rock-salt CTa
functional: revPBE
DOS near EF (about ±0.2 eV): 0.325 states/eV per atom
Fermi-surface average of vF: 9.349 10⁵ m/s

tetragonal AgCuZn2 (space group #123), +3% strain applied along the [110] axis
functional: WC
DOS near EF (about ±0.2 eV): 0.255 states/eV per atom
Fermi-surface average of vF: 12.50 10⁵ m/s

Cd3Se2Te (space group Immm)
functional: DFT (PBEsol)
DOS near EF (about ±0.2 eV): 0.257 states/eV per atom

trigonal CGeSiSn (space group #156)
functional: r2SCAN meta-GGA
DOS near EF (about ±0.2 eV): 0.045 states/eV per atom

trigonal HfSe2Te2Zr (space group #164), +3% biaxial strain in (0001), no Poisson relaxation
functional: DFT-LDA
DOS near EF (about ±0.2 eV): 0.263 states/eV per atom

YTiGe (space group P4/nmm)
functional: r2SCAN meta-GGA
DOS near EF (about ±0.2 eV): 0.923 states/eV per atom

PdGe (space group I-4m2)
functional: r2SCAN meta-GGA
DOS near EF (about ±0.2 eV): 0.497 states/eV per atom

Sc4YN5 (space group I4/mmm), -0.5% uniaxial strain along [001]
functional: DFT-LDA
DOS near EF (about ±0.2 eV): 0.030 states/eV per atom